Computed values

| Formula | Symmetry | Theory | Remark | Formation energy referenced to the Fm-3m phases of PbF2 and BaF2 [meV/atom] |
|---|---|---|---|---|
| PbBaF4 | P4/mmm | HSE06 hybrid DFT | doubtful: it includes the strain energy of another functional's geometry | 8.040 |